DFT results

| Compound | Space group | Theory | Remark | Result |
|---|---|---|---|---|
| TlIn3H4S4 | P1 | rVV10 | - | reciprocal of the direction-averaged inverse hole effective mass 1.606 m_0; G_VRH 7.79 GPa; modulus of elasticity (Hill average) 19.90 GPa; maximum zone-centre vibrational frequency of the computational cell 4265 cm⁻¹; mixing energy relative to InHS and TlHS in the P-1 structure -3.882 meV/atom; Poisson's ratio (Hill) 0.278 |
| SrPbO3 | I4/mcm, No. 140 | TASK | - | reciprocal of the direction-averaged inverse hole effective mass 0.578 m_0 |
| NaMgIrH6 | F-43m, No. 216 | TASK | doubtful | reciprocal of the direction-averaged inverse hole effective mass 1.959 m_0 |
| TiGeP2O | Cc, No. 9 | WC | doubtful: this method may have relaxed the cell to another structure than the given one | reciprocal of the direction-averaged inverse hole effective mass 0.326 m_0 |
| LaGaIn2O6 | R-3, No. 148 | HSE | doubtful | reciprocal of the direction-averaged inverse hole effective mass 1.735 m_0 |
| MgPb2SnTe4 | C2/m, No. 12 | GGA-PBEsol | - | reciprocal of the direction-averaged inverse hole effective mass 0.139 m_0; G_VRH 24.63 GPa; modulus of elasticity (Hill average) 62.74 GPa; Poisson's ratio (Hill) 0.273; longitudinal acoustic velocity (polycrystalline average) 3.322 km s⁻¹ |
| RbCsAu4P2 | I-4m2, No. 119 | DFT-LDA | - | reciprocal of the direction-averaged inverse hole effective mass 0.171 m_0 |
| K2ScBiTe4 | P2/m, No. 10 | r²SCAN | - | reciprocal of the direction-averaged inverse hole effective mass 0.688 m_0 |
| Fr2Rb6Te3Se | Fmm2, No. 42 | GGA-PBEsol | - | reciprocal of the direction-averaged inverse hole effective mass 1.641 m_0; G_VRH 5.04 GPa; modulus of elasticity (Hill average) 13.36 GPa; maximum zone-centre vibrational frequency of the computational cell 94.07 cm⁻¹; mixing energy relative to FrRb3Te2 and FrRb3Se2 in the P-4m2 structure 4.035 meV/atom; Poisson's ratio (Hill) 0.326 |
| Sn4S6TeSe | P1, No. 1 | r2SCAN+D3(BJ) | doubtful | reciprocal of the direction-averaged inverse hole effective mass 0.785 m_0 |
| ZnCN2 | R-3m, No. 166 | GLLB-SC | doubtful | reciprocal of the direction-averaged inverse hole effective mass 0.899 m_0 |
| InAl4PAs4 | R3m | mBEEF | - | reciprocal of the direction-averaged inverse hole effective mass 0.294 m_0 |